[PBEsol] MnCo7 [P4/mmm]: theoretical density = 9.315 g cm⁻³, mean distance to the closest neighbouring atom = 2.438 Å, length of lattice vector a = 4.900 Å, unit-cell parameter c = 6.941 Å, ⟨d_NN⟩ (Co site, 12-fold coordination) = 2.451 Å
[PBEsol] perovskite KZnF3, (110) biaxial strain, ε = +1.2%: theoretical density = 3.959 g cm⁻³, mean distance to the closest neighbouring atom = 2.197 Å, minimum first-shell distance around K = 2.840 Å, first-shell K bond distance (max.) = 2.904 Å, out-of-plane strain ε_⊥ for the (110) orientation = -1.046 %; vs lab value: unstrained KZnF3 (cubic perovskite, Pm-3m): density = 4.024 g/cm³ (295 K, X-ray density)
[PBEsol] MnCo2Pt5Ni2 [P2/m]: theoretical density = 16.00 g cm⁻³, mean distance to the closest neighbouring atom = 2.595 Å, length of lattice vector a = 4.517 Å, b-axis lattice constant = 2.693 Å, unit-cell parameter c = 10.85 Å, lattice angle β of the conventional cell = 95.69 °
[HSE06] Rb2K2AgAuAs2 [Pm]: theoretical density = 4.571 g cm⁻³, mean distance to the closest neighbouring atom = 3.002 Å, length of lattice vector a = 6.489 Å, b-axis lattice constant = 12.57 Å, unit-cell parameter c = 6.494 Å, lattice angle β of the conventional cell = 105.1 °